Simulation summary

Task: estimate the r2SCAN result for the (311) MgZrNi4 surface (F-43m) (no spin).
Answer: surface energy 2.14 J/m²

Task: estimate the r2SCAN result for the (010) AgMg8Cd7Te16 surface (P1).
Answer: surface energy 0.28 J/m²

Task: estimate the r2SCAN result for the (100) Cu2HgSnSe2S2 surface (C2).
Answer: surface energy 0.30 J/m²

Q: What does r2SCAN give for the (001) Ca9Y2O12 surface (Cmcm)?
A: The surface energy is 1.03 J/m².

Task: estimate the r2SCAN result for the (0001) surface of BaPbTe2 (R-3m).
Answer: surface energy 0.32 J/m²

Task: estimate the r2SCAN result for the (111) Sr2Ru2O7 surface (Fd-3m).
Answer: surface energy 0.93 J/m²

Q: What does r2SCAN give for the (-212) Co9Ga8Sb2 surface (P-1)?
A: The surface energy is 1.08 J/m².

Task: estimate the r2SCAN result for the (10-1) LiY9W4O24 surface (P-1).
Answer: surface energy 1.46 J/m²

Task: estimate the r2SCAN result for the (310) YCu3Al4O12 surface (Im-3) (remark: may be polar).
Answer: surface energy 1.99 J/m²

Q: What does r2SCAN give for the (10-14) surface of TiNbC2 (R-3m)?
A: The surface energy is 1.61 J/m².

Q: What does r2SCAN+rVV10 give for the (100) Pb13Bi10Te15 surface (C2/m)?
A: The surface energy is 0.33 J/m².

Q: What does r2SCAN give for the (201) surface of Ba2Te3Se3 (Cm)?
A: The surface energy is 0.32 J/m².

Task: estimate the r2SCAN result for the (111) Ag4(SO4)Te surface (P2_13) (remark: may be polar).
Answer: surface energy 0.50 J/m²

Task: estimate the r2SCAN result for the (100) Zr5O2 surface (C2/c).
Answer: surface energy 1.89 J/m²

Q: What does r2SCAN+rVV10 give for the (30-34) CsXe34I surface (P-6m2) (remark: perhaps lowered by a distortion)?
A: The surface energy is 0.09 J/m².

Q: What does r2SCAN+rVV10 give for the (01-11) CsAuIn2S4 surface (P-3m1)?
A: The surface energy is 0.27 J/m².

Q: What does PBEsol give for the (101) surface of BiCdZnO2(PO4) (Pnma)?
A: The surface energy is 0.68 J/m².

Task: estimate the r2SCAN result for the (20-23) surface of SrBe3O4 (P-62c).
Answer: surface energy 1.31 J/m²

Q: What does r2SCAN+U give for a (331)-oriented surface of manganese gallium oxide (MnGa2O4) (Fd-3m) (remark: may be polar)?
A: The surface energy is 1.60 J/m².

Task: estimate the r2SCAN result for the (10-10) ScZr7Al6 surface (P-6m2).
Answer: surface energy 1.87 J/m²

Q: What does r2SCAN give for the (11-20) WMoO6 surface (P3m1)?
A: The surface energy is 1.55 J/m².

Task: estimate the r2SCAN result for the (021) surface of Ti3Pt2CuInSn2 (Imm2) (remark: may be polar).
Answer: surface energy 1.80 J/m²

Task: estimate the r2SCAN result for the (100) LiMg3Cu4Sb4 surface (P-43m).
Answer: surface energy 0.98 J/m²

Task: estimate the r2SCAN result for the (0001) Ca23GeSb8(BO3)8 surface (P3) (remark: perhaps lowered by a distortion).
Answer: surface energy 0.81 J/m²